First-principles data

When a C atom (in C2H6AlO3; bonded to 3 H and Al) of the adsorbed product of the step O-AlMe2* + O3 → O-AlMe(CH2-OOOH)* (earlier: AlMe3 monomer binds at O-H and loses Me as CH4) on (101) surface of α-cristobalite SiO2 with a single-silanol density of 4.9 nm⁻² (areal coverage of 0.61 per square nanometer) is calculated with r²SCAN ΔSCF on r²SCAN+rVV10 geometries (remark: its lab check passed, but had no case like this; the product may have lower forms), the C 1s binding energy (referenced to the vacuum level of the adsorbate-free surface, calibrated to one measured line) is 289.37 eV.